Simulation summary

| Crystal | Theory | Rh-H bond length in the transition state (breaking bond) [angstrom] | H–H separation in the transition state for the incipient bond [angstrom] | Absolute value of the transition-state imaginary frequency, frozen slab [cm-1] | q_Bader(ads) at the TS [e] | Zero-point energy correction to the forward activation energy [eV] |
|---|---|---|---|---|---|---|
| the reaction RhHCl2* + H* → RhCl2* + H2* on Al/Rh-terminated RhAl(110) | rev-vdW-DF2 | 2.14 | 1.07 | 440 | -1.53 | -0.05 |